CaCrB3O7 (Cmme) by DFT (r2SCAN) → computed gap between filled and empty bands at the mesh's k-points, which can be wider than the band gap (0 if under 0.1 eV) 2.42 eV